Simulation summary

amorphous Al2O3 with 7.2 OH per 100 Å² of surface, reaction O-H* + PCl3 → O-PCl2* + HCl, 1.11 nm² periodic slab, gas held at 10 Pa by transition-state theory on rev-vdW-DF2//r2SCAN+rVV10 (remark: not checked against measurements; one patch of a glass that a learned potential made; other bonds change too; the slab has a lower form) -> Arrhenius activation energy of desorption of the gaseous product (250 °C) 0.38 eV, log10 of the rate constant of desorption of the gaseous product in s⁻¹ (250 °C) 11.3